{"compound": "MgInCu4", "space_group": "#216", "method": "WC", "density of states within about 0.2 eV of the Fermi level [states/eV per atom]": 0.456}
{"compound": "β-NiAl", "system": "-1% uniaxial strain along [110]", "method": "r2SCAN", "density of states within about 0.2 eV of the Fermi level [states/eV per atom]": 0.405, "mean Fermi velocity [10⁵ m/s]": 7.119, "energy relative to the unstrained cell [meV/atom]": 0.998, "uniaxial stress, positive in tension [GPa]": -2.716}
{"compound": "In4BSb5", "space_group": "#160", "method": "PBEsol", "density of states within about 0.2 eV of the Fermi level [states/eV per atom]": 0.099, "shear modulus (Hill average) [GPa]": 20.46, "Young's modulus (Hill average) [GPa]": 53.64, "elastic constant C11 [GPa]": 70.89, "elastic constant C12 [GPa]": 34.29, "elastic constant C13 [GPa]": 29.67}
{"compound": "ordered Hf0.5Ti0.5Nb3", "space_group": "#65", "method": "r2SCAN", "density of states within about 0.2 eV of the Fermi level [states/eV per atom]": 1.546}
{"compound": "orthorhombic Cu2GeSe3", "space_group": "Imm2", "method": "PBEsol", "density of states within about 0.2 eV of the Fermi level [states/eV per atom]": 0.155, "shear modulus (Hill average) [GPa]": 27.48, "Young's modulus (Hill average) [GPa]": 73.03, "Poisson's ratio (Hill average)": 0.329, "longitudinal speed of sound in a polycrystal [km/s]": 4.349, "transverse speed of sound in a polycrystal [km/s]": 2.196, "experimental value": "longitudinal speed of sound 4.02 km/s (298 K, ultrasonic), transverse speed of sound 2.41 km/s (298 K, ultrasonic)"}
{"compound": "LaIrGa3", "space_group": "#107", "system": "on the lattice of LaNiGa3", "method": "optB88-vdW", "density of states within about 0.2 eV of the Fermi level [states/eV per atom]": 0.566}
{"compound": "MgPt2Cd", "space_group": "I4/mmm", "method": "r2SCAN", "density of states within about 0.2 eV of the Fermi level [states/eV per atom]": 0.249, "mean Fermi velocity [10⁵ m/s]": 10.65}
{"compound": "InGaAsSb", "space_group": "#99", "system": "+1.5% biaxial strain in the (001) plane", "method": "HISS+SOC", "density of states within about 0.2 eV of the Fermi level [states/eV per atom]": 0.292, "mean Fermi velocity [10⁵ m/s]": 9.395, "energy relative to the unstrained cell [meV/atom]": 3.766, "mean in-plane stress, positive in tension [GPa]": 1.565}
{"compound": "AgGaSe2", "space_group": "#156", "method": "MS2", "density of states within about 0.2 eV of the Fermi level [states/eV per atom]": 0.187, "mean Fermi velocity [10⁵ m/s]": 2.197}
{"compound": "α-Sr2CrO4", "space_group": "I4/mmm", "method": "MVS", "density of states within about 0.2 eV of the Fermi level [states/eV per atom]": 0.390, "spin polarisation near the Fermi level [%]": 100, "largest spin moment on one atom [μB]": 2.015}
{"compound": "SrPtCuZn", "space_group": "R3m", "system": "+2.4% uniaxial strain along [1-100]", "method": "HSE06", "density of states within about 0.2 eV of the Fermi level [states/eV per atom]": 0.353, "mean Fermi velocity [10⁵ m/s]": 7.142, "energy relative to the unstrained cell [meV/atom]": 3.184, "uniaxial stress, positive in tension [GPa]": 1.905}
{"compound": "LuDyO4", "space_group": "#8", "method": "PBEsol+SOC", "density of states within about 0.2 eV of the Fermi level [states/eV per atom]": 1.179, "largest spin moment on one atom [μB]": 4.751, "largest orbital moment on one atom, in size [μB]": 2.516}
{"compound": "W4CuAl5", "space_group": "#123", "method": "PBEsol", "density of states within about 0.2 eV of the Fermi level [states/eV per atom]": 0.630}
{"compound": "ZrCuPdAu", "space_group": "#47", "method": "PBEsol", "density of states within about 0.2 eV of the Fermi level [states/eV per atom]": 1.116, "mean Fermi velocity [10⁵ m/s]": 2.631}
{"compound": "Sn2GeSi2", "space_group": "R-3m", "system": "+0.8% biaxial strain in the (0001) plane", "method": "r2SCAN+SOC", "density of states within about 0.2 eV of the Fermi level [states/eV per atom]": 0.085, "energy relative to the unstrained cell [meV/atom]": 1.252, "mean in-plane stress, positive in tension [GPa]": 1.023}
{"compound": "L1₁-ordered PtCu", "system": "at 9 GPa", "method": "r2SCAN", "density of states within about 0.2 eV of the Fermi level [states/eV per atom]": 0.377, "mean Fermi velocity [10⁵ m/s]": 8.222}